* In5N4Sb (space group R3m): hybrid DFT (HSE06) D(E) averaged from about 0.2 eV below to about 0.2 eV above EF 0.102 states/eV per atom
* CaZn2AlSi (space group I-4m2): GAM D(E) averaged from about 0.2 eV below to about 0.2 eV above EF 0.185 states/eV per atom
* Mo4W5 (space group I4/mmm), -3% equibiaxial strain in (100): r2SCAN+D3(BJ)-ATM+SOC D(E) averaged from about 0.2 eV below to about 0.2 eV above EF 0.462 states/eV per atom
* Mo4Ta3 (space group R-3m): DFT (LDA) D(E) averaged from about 0.2 eV below to about 0.2 eV above EF 0.485 states/eV per atom
* Au2Ca2AsSb (space group P3m1): hybrid DFT (HSE06) D(E) averaged from about 0.2 eV below to about 0.2 eV above EF 0.040 states/eV per atom, GH 29.87 GPa, VRH-averaged elastic modulus E 75.90 GPa, second-order elastic constant C11 143.7 GPa, second-order elastic constant C12 75.52 GPa, second-order elastic constant C13 20.59 GPa
* Ge5C3 (space group Cm), +2% equibiaxial strain in (001): DFT (LDA) D(E) averaged from about 0.2 eV below to about 0.2 eV above EF 0.093 states/eV per atom, strain energy Es 7.521 meV atom⁻¹, average in-plane stress (σxx + σyy)/2 (tensile > 0) 4.388 GPa
* BaLiIn3 (space group I-4m2): DFT (r2SCAN) D(E) averaged from about 0.2 eV below to about 0.2 eV above EF 0.405 states/eV per atom, GH 24.70 GPa, VRH-averaged elastic modulus E 60.05 GPa, second-order elastic constant C11 69.58 GPa, second-order elastic constant C12 11.63 GPa, second-order elastic constant C13 22.59 GPa
* GeSiC (space group P3m1), P = 3 GPa: GFN1-xTB (tight binding) D(E) averaged from about 0.2 eV below to about 0.2 eV above EF 0.200 states/eV per atom
* GdCu2In (space group Fm-3m): MS-PBEl D(E) averaged from about 0.2 eV below to about 0.2 eV above EF 0.350 states/eV per atom, Fermi velocity averaged over the Fermi surface 6.647 10⁵ m/s, spin polarization near EF -23.13 %, largest atomic spin magnetic moment 6.908 Bohr magnetons
* NiNbGe (space group I4/mmm): hybrid DFT (HSE06) D(E) averaged from about 0.2 eV below to about 0.2 eV above EF 0.522 states/eV per atom
* ZnAg3 (space group I4/mmm): LDA (VWN) D(E) averaged from about 0.2 eV below to about 0.2 eV above EF 0.277 states/eV per atom, Fermi velocity averaged over the Fermi surface 13.19 10⁵ m/s
* Cu3PdHg2 (space group P-3m1): r2SCAN+SOC D(E) averaged from about 0.2 eV below to about 0.2 eV above EF 0.311 states/eV per atom
* Ti6O (space group P-31m), -1% equibiaxial strain in (11-20): DFT (r2SCAN) D(E) averaged from about 0.2 eV below to about 0.2 eV above EF 0.674 states/eV per atom, strain energy Es 2.328 meV atom⁻¹, average in-plane stress (σxx + σyy)/2 (tensile > 0) -2.547 GPa
* PtW2 (space group I4/mcm): DFT (r2SCAN) D(E) averaged from about 0.2 eV below to about 0.2 eV above EF 0.575 states/eV per atom
* Hf2Ti2CN3 (space group Cmmm): r2SCAN+SOC D(E) averaged from about 0.2 eV below to about 0.2 eV above EF 0.336 states/eV per atom
* Al2InP2Sb (space group P3m1): DFT (PBEsol) D(E) averaged from about 0.2 eV below to about 0.2 eV above EF 0.155 states/eV per atom, GH 25.81 GPa, VRH-averaged elastic modulus E 68.02 GPa, second-order elastic constant C11 94.66 GPa, second-order elastic constant C12 42.04 GPa, second-order elastic constant C13 40.92 GPa
* Sc2TeSe (space group P-6m2), +4.5% uniaxial strain along [0001], other dimensions held: hybrid DFT (HSE06) D(E) averaged from about 0.2 eV below to about 0.2 eV above EF 0.574 states/eV per atom, Fermi velocity averaged over the Fermi surface 3.363 10⁵ m/s
* MnP-type NiSi (space group Pnma), -1% equibiaxial strain in (100): hybrid DFT (HSE06) D(E) averaged from about 0.2 eV below to about 0.2 eV above EF 0.203 states/eV per atom, strain energy Es 2.478 meV atom⁻¹, average in-plane stress (σxx + σyy)/2 (tensile > 0) -3.313 GPa
* TaHfGe (space group Fmmm): r2SCAN+SOC D(E) averaged from about 0.2 eV below to about 0.2 eV above EF 0.510 states/eV per atom
* RuPdAs (space group F-43m): DFT (PBEsol) D(E) averaged from about 0.2 eV below to about 0.2 eV above EF 0.453 states/eV per atom, Fermi velocity averaged over the Fermi surface 6.330 10⁵ m/s, GH 76.20 GPa, VRH-averaged elastic modulus E 203.0 GPa, second-order elastic constant C11 346.2 GPa, second-order elastic constant C12 129.5 GPa
* VHfCN (space group I-4m2): DFT (r2SCAN) D(E) averaged from about 0.2 eV below to about 0.2 eV above EF 0.422 states/eV per atom
* FeCo2Sn4 (space group I4/mmm): DFT (r2SCAN) D(E) averaged from about 0.2 eV below to about 0.2 eV above EF 0.594 states/eV per atom, spin polarization near EF -28.79 %, largest atomic spin magnetic moment 2.239 Bohr magnetons
* Al4Ru5Nb (space group P4/mmm): hybrid DFT (HSE06) D(E) averaged from about 0.2 eV below to about 0.2 eV above EF 0.417 states/eV per atom
* Sn3S5Te (space group P3m1), lattice fixed to that of Zr3S5Te: vdW-DF3-opt1 D(E) averaged from about 0.2 eV below to about 0.2 eV above EF 0.253 states/eV per atom